Simulation summary

Within r2SCAN-D4/SMD//B3LYP-D4, the Ge-Ge bond-breaking step in germanium etching by aqueous F⁻ (cluster model GeF3-GeH3) (with 3 extra explicit water molecules and 1 M etchant, via an associative route) (remark: this method missed its lab check; the change with temperature is unreliable; ωB97M-V's barriers for Ge and SiGe are far above those from measured etch rates) is found to have a log10 of the per-bond transition state theory rate in s⁻¹ at 80 °C in 1 M etchant of -6.3.
A surface Ni atom (bonded to 5 Si, and to W of the adsorbate; 0.1 Å below the adsorbate-free surface's top heavy atom) beside reacted WCl6 (split into Cl4W (on Ni and Si) and 2 × Cl (on Si)) on NiSi(010) (clean surface, Pnma indexing, b = shortest axis) (0.89 nm⁻² coverage) was studied in PBEsol ΔSCF on r2SCAN+rVV10 geometries (remark: its lab check passed, but had no case like this; the thin slab distorts; the surface is metastable, as it has a lower form; its calibration, in a metal, may not carry over; other products may be lower), where its Ni 2p3/2 BE (vs. E_F, one-point calibration to experiment) equals 853.20 eV.
Within r2SCAN ΔSCF, interstitial C next to interstitial O in 4H-SiC (P63mc) (4H polytype, charge 0, on the C site with 4 Si at 1.88 to 1.90 Å, atom: Si with 1 O at 1.66 Å and 3 C at 1.84 to 1.86 Å, 1.7 Å from the defect) (remark: such values missed their lab check; the frozen core may make Si's shifts 10 to 20% too large) is found to have a Si 2p BE shift referenced to the same crystallographic site in the pristine host of 0.72 eV, a ΔE_B(Si 2p) relative to the perfect-crystal Si site average of 0.74 eV, a Si 2p BE shift due to initial-state effects, relative to the same lattice site in the pristine bulk of 0.57 eV and a core-hole screening component of the silicon 2p XPS chemical shift vs. the same crystallographic site in the defect-free crystal of 0.15 eV.
Within PBEsol, strontium- and germanium-codoped wurtzite AlN, with 8.33% and 8.33% of cation sites occupied, respectively (stress-free, Al40Sr4Ge4N48 SQS supercell, one configuration) is found to have a longitudinal wave velocity along the c axis at constant electric displacement of 9.37 km s⁻¹.
Within ωB97M-V//ωB97X-D3(BJ), gaseous Y(MeCp)3 (name: tris(methylcyclopentadienyl)yttrium) (remark: not checked against measurements) is found to have a first vertical ionization energy of 7.10 eV and a first adiabatic ionization energy of 6.94 eV.
gas-phase cleavage of the Te⁺–S bond in TeS⁺ to give Te⁺ and S was studied in ωB97M-V//ωB97X-D3(BJ) (remark: not checked against measurements), where its 0 K dissociation energy equals 3.48 eV.
Within HSE06, Hf_Mo in rhombohedral MoS2 is found to have a ZPL (e⁻ capture at q = -1) of 0.79 eV, a reorganization energy for electron capture by the q = -1 defect of 0.03 eV, a luminescence band maximum for radiative capture of an electron by the defect with charge -1 of 0.76 eV and a luminescence band width at room temperature for capture of an electron by the defect with charge -1 of 0.09 eV.
Within PBEsol at r2SCAN's lattice, Hf on Si's site next to Si on N's site in beta-Si3N4 (P63/m) (charge +3, Cs symmetry, local vibrational mode: the 3rd highest of 3 found about its light atoms, mostly of atoms other than the defect's Si, in a phonon gap) (remark: its lab check passed, but had no case like this; further local modes may be missing; may lie within the host's longitudinal optical band) is found to have a harmonic frequency of 756 1/cm.
Within r2SCAN+rVV10, wurtzite-structure Al0.75Sc0.25N with 6.25% cation-site occupancy by zirconium and 2.08% charge-compensating metal-site vacancies ((0001) film, biaxial strain ε = +1%, one quasi-random cation arrangement in an Al32Sc12Zr3N48 cell) is found to have an effective coordination number of aluminum of 4.0, an average bond length l_av of Al of 1.909 Å, an effective coordination number of scandium of 4.1, an average bond length l_av of Sc of 2.098 Å, an effective coordination number of zirconium of 4.5 and an average bond length l_av of Zr of 2.111 Å.
Within r2SCAN, an O atom (neighbours Ga at 1.95 Å (which has 4 O), Ga at 1.98 Å (4 O), Zn at 2.00 Å (4 O), In at 2.06 Å (4 O); 2.88 Å from the defect) at an O vacancy holding one H (charge +1; as H on metal; the missing O was bonded to 2 In, 1 Ga and 1 Zn; nearest metals Ga at 1.9 Å, Zn at 2.5 Å, In at 2.7 Å, In at 3.1 Å and In at 3.6 Å) in amorphous In-Ga-Zn-O (In:Ga:Zn = 3:2:1) (remark: such values missed their lab check; a learned potential made the glass) is found to have a ¹⁷O C_Q of 0.93 MHz and an asymmetry parameter of the nuclear quadrupole interaction of 0.34.
Within PBEsol, the solute element Mn at the (111)-oriented free surface of Cu (Fm-3m) (Mn dopant occupying a surface Cu lattice site at the step foot, one dopant per 7.6 Å step length, non-reconstructed (332) vicinal slab, 11.7 Å terraces, close-packed B-step with a triangular microfacet) is found to have a vertical position with respect to the bulk-terminated step edge (positive upward) of -2.03 Å, a lateral distance from the unrelaxed step edge (positive towards the lower terrace) of 0.80 Å and a minimum Mn-Cu distance of 2.49 Å.
gaseous [LiI]2 (name: lithium iodide dimer) was studied in binary-encounter-Bethe (BEB) theory on Hartree-Fock orbitals with an ωB97M-V threshold (remark: not checked against measurements), where its total ionisation cross section σ_ion for 10 eV electrons equals 0.244 Å², its total ionisation cross section σ_ion for 12 eV electrons equals 2.47 Å², its total ionisation cross section σ_ion for 15 eV electrons equals 5.80 Å², its total ionisation cross section σ_ion for 20 eV electrons equals 9.57 Å², its total ionisation cross section σ_ion for 30 eV electrons equals 13.2 Å² and its total ionisation cross section σ_ion for 50 eV electrons equals 14.7 Å².
Within HSE06, LaAg2Si2 (I4/mmm) (r2SCAN structure) is found to have a ρ₀λ product along a (constant mean free path approximation) of 21.6 ×10⁻¹⁶ Ω m², a (ρ₀λ)_c, constant mean free path of 19.6 ×10⁻¹⁶ Ω m² and a product of bulk resistivity and electron mean free path ρ_0λ (constant λ, conductivity averaged over directions) of 20.8 ×10⁻¹⁶ Ω m².
Within DD-PBE0, an interstitial O2 molecule in amorphous In-Ga oxide (In:Ga = 1:2) (at a site beside a void where it rests at charge 0 as a triplet O2 molecule, with O bonded to no metal, and O bonded to no metal, Fermi level at the conduction band minimum, against O2 gas) (remark: a learned potential made the glass; not checked against measurements, and a related check on crystals missed; without dispersion; one site in one model) is found to have a formation energy in charge state 0 of 1.92 eV, a formation energy in charge state -1 of 0.00 eV and a formation energy in charge state -2 of -1.04 eV.
Within HSE06 (partly with r2SCAN force constants) + T-matrix and Boltzmann transport, O_As in AlAs (charge state -1, off-center O, free-carrier scattering neglected, defect concentration 1×10²⁰ cm⁻³) (remark: the same calculation in r2SCAN missed its lab check on dopants that give free carriers; the defect's scattering is probably a little low) is found to have an average inverse phonon lifetime due to defects at 0.5 THz of 0.077 ns⁻¹, an average inverse phonon lifetime due to defects at 1 THz of 1.4 ns⁻¹, an average inverse phonon lifetime due to defects at 1.5 THz of 8.6 ns⁻¹, an average inverse phonon lifetime due to defects at 2 THz of 34 ns⁻¹, an average inverse phonon lifetime due to defects at 3 THz of 76 ns⁻¹ and an average inverse phonon lifetime due to defects at 4 THz of 110 ns⁻¹.
Within LDA, TiO2 anatase ((001) film strained 50% of the way to the lattice of SrRuO3, space group I41/amd, the ideal anatase cell's axes a ≤ b, single domain at 0 K and fixed strain) (remark: the same calculation in r2SCAN+rVV10 missed its lab check) is found to have a Tr(ε_static)/3 of 62.7, a static ε_r perpendicular to the film surface of 26.7, a static dielectric constant ε_0 in the a direction of 80.7, a b-axis static dielectric constant of 80.7 and a static dielectric tensor component ε_cc of 26.7.
Within r2SCAN, a Ga atom (bonded to 4 O; 3.97 Å from the defect) at an O vacancy (charge 0; the missing O was bonded to 1 In, 1 Ga and 1 Zn; nearest metals Ga at 1.4 Å, Zn at 1.5 Å, In at 2.8 Å, Ga at 3.3 Å and Zn at 3.5 Å) in amorphous In-Ga-Zn oxide (In:Ga:Zn = 1:1:4) (remark: not checked against measurements; a learned potential made the glass; with the core hole its sign may differ) is found to have an initial-state Ga 1s binding energy relative to the average for gallium in the defect-free film of -0.12 eV and an initial-state ΔBE(Ga 1s) vs. the same atom without the defect of -0.13 eV.
Within PBE0-D3(BJ)/SMD//B3LYP-D4 with no outer waters and a literature proton hydration energy, the reaction [RuO(H2O)5]²⁺ ⇌ [Ru(OH)3(H2O)3]⁺ + H⁺ in aqueous solution (remark: the same calculation in ωB97M-V/SMD missed its lab check; the method's mean absolute error on like measurements is 4.1 log units) is found to have a pKa value at 25 °C of -2.8.
Within r2SCAN, an H atom (neighbours Ga at 1.68 Å (which has 3 O), Ga at 1.74 Å (3 O); nearest O at 2.66 and 2.72 Å) at an O vacancy holding one H (charge 0; as H on metal; the missing O was bonded to 3 Ga; nearest metals Ga at 1.9 Å, Ga at 1.9 Å, Ga at 2.0 Å, Ga at 3.3 Å and Ga at 3.3 Å) in amorphous In-Ga-Zn-O (In:Ga:Zn = 1:3:2) (remark: a learned potential made the glass; it may ionize in a larger cell; this form is never the stable one in HSE06) is found to have a N_s↑ − N_s↓ in the atom's PAW sphere of 0.008 electrons.
CH3C(O)CHC(CH2)O_ad → CH3C(O)CHCCH2_ad + O_ad on PtSi (011) (Si-terminated, axes b < a < c) was studied in harmonic transition-state theory on rev-vdW-DF2 (remark: this method missed its lab check on barriers; the surface itself rearranges), where its 300 °C reverse rate constant per site at unit coverages, log10(k/s⁻¹) equals 3.1.
Within r2SCAN+rVV10//rev-vdW-DF2, Mo((CH3)3CN)2(N(CH3)2) adsorbed on Mo(111) (remark: the same calculation in rev-vdW-DF2 missed its lab check) is found to have a ΔE_form (ref. Mo(s), CH4(g), NH3(g), H2(g)) of 4.05 eV.
the gas-phase oxidative addition Ir(acac)(cod) + H2 → IrH2(acac)(cod) (acac: acetylacetonate, cod: 1,5-cyclooctadiene) was studied in PW6B95-D3(BJ)//ωB97X-D3(BJ) (remark: the same calculation in ωB97M-V missed its lab check on activation energies), where its enthalpy barrier at 298 K with respect to the free reactants on the singlet potential energy surface equals 64.6 kJ mol⁻¹.
Within r2SCAN, a Zn atom (bonded to 5 O; 3.80 Å from the defect) at an O vacancy holding one H (charge -1; as H on metal; the missing O was bonded to 1 In and 3 Ga; nearest metals Ga at 2.0 Å, Ga at 2.2 Å, Ga at 2.5 Å, In at 2.5 Å and In at 2.9 Å) in a-InGaZnO4 (remark: not checked against measurements; a learned potential made the glass; metals trap two of the electrons, and in HSE06 such forms are almost never as stable as charge +1; without the cell's charged background, about 0.2 eV higher per unit of positive charge; with the core hole its sign may differ) is found to have an initial-state Zn 1s binding energy relative to the average for zinc in the defect-free film of -0.25 eV and an initial-state ΔBE(Zn 1s) vs. the same atom without the defect of -0.05 eV.
Within r2SCAN+rVV10, a free-standing (100) film of 6 cation layers cut from brookite (Pbca) TiO2 (indexed on a 9.2 × 5.4 × 5.1 Å cell, with 1 × (O added as a peroxide) on each face per 28 Å² cell) (remark: not checked against measurements) is found to have an effective coordination number (ECoN) of cation layer 1, counted from the surface (average of the two surfaces) of 5.3, an effective coordination number (ECoN) of cation layer 2, counted from the surface (average of the two surfaces) of 5.9 and an effective coordination number (ECoN) of cation layer 3, counted from the surface (average of the two surfaces) of 5.8.